At the r²SCAN level, orthorhombic Y₅ScPd₆ (space group #71) shows an avg. Bader charge (Y) of 1.65 e, an avg. Bader charge (Sc) of 1.59 e and an avg. Bader charge (Pd) of -1.64 e.
At the r²SCAN level, orthorhombic LiAmO₂ (space group #62) shows an Am 6d partial density of states at the Fermi level per eV per Am atom of 0.031, an Am 5f partial density of states at the Fermi level per eV per Am atom of 0.90 and an O 2p partial density of states at the Fermi level per eV per O atom of 0.063.
According to r²SCAN, monoclinic Pm(SeO₃)F (space group #11) has an a-axis hole mass m_h,a of 0.99 mₑ, a hole effective mass m_h* normal to the (001) plane of 3.7 mₑ and a hole effective mass along the b axis of 11 mₑ.
At the r²SCAN level, hexagonal Ti₅AgSb₃ (space group #193) shows a (ρλ)_max (worst transport axis) of 37.9 ×10⁻¹⁶ Ω m² and a spin polarization P of the electric current of -15 %.
According to r²SCAN, monoclinic potassium orthogermanate (K₄GeO₄) (space group #14) has an average Bader volume per K atom of 20.5 Å3, an average Bader volume per Ge atom of 8.5 Å3 and an average Bader volume per O atom of 18.8 Å3.
According to r²SCAN, orthorhombic MgAg₂ (space group #63) has an Ag 4d partial density of states at the Fermi level per eV per Ag atom of 0.031.
At the r²SCAN level, tetragonal Y₂Ni₄IrGe₃ (space group #115) shows a shortest Ni–Ge bond length of 2.32 Å, a shortest Ni–Ir bond length of 2.43 Å and a shortest Y–Ni bond length of 3.01 Å.
At the r2SCAN+rVV10 level, monoclinic YAg₃Sc₂Te₆ (space group #12) shows an energy spacing of the two uppermost valence bands of 0.00 eV.
According to r²SCAN, tetragonal Rh₂UO₆ (space group #136) has an elastic tensor component C11 of 253 GPa, an elastic tensor component C12 of 209 GPa, an elastic tensor component C13 of 183 GPa, an elastic tensor component C33 of 382 GPa, an elastic tensor component C44 of 59.7 GPa and an elastic tensor component C66 of 179 GPa.
At the r2SCAN+rVV10 shifted to the HSE06 gap level, rhombohedral Ca₂SCl₂ (space group #166) shows an ordinary refractive index at 589 nm of 1.89 and a refractive index along the c axis at 589 nm of 1.85.
According to r²SCAN, monoclinic chromium tetraphosphide (CrP₄) (space group #12) has a (ρλ)_max (worst transport axis) of 91.5 ×10⁻¹⁶ Ω m².
At the r2SCAN+U level, monoclinic SrVF₄ (space group #15) shows a T_MF of 64 K, a θ_CW of -64 K, a magnon energy bandwidth of 11 meV, a maximum magnon velocity of 4.5 km/s and a slowest magnon speed of 0.12 km/s.
According to r²SCAN, tetragonal CrMnCuAu (space group #119) has a bulk modulus K of 122 GPa.
At the r²SCAN level, Ca5Ti2N6 (space group C2/c) shows a hole mass along an axis tilted 4° from [101] of 2.0 mₑ, a hole effective mass along the b axis of 3.5 mₑ and a hole mass along an axis tilted 9° from [101̄] of 9.1 mₑ.
At the r²SCAN level, La3AuZn2 (space group P4/mmm) shows a N(E_F) with SOC of 0.77 per eV per atom.
At the r²SCAN level, BaCu2GaSe4 (space group I-42m) shows a Ga 4p orbital occupancy per atom of 1.8, a Se 4p orbital occupancy per atom of 4.8 and an occupied Se 4p band center relative to the Fermi level of -2.76 eV.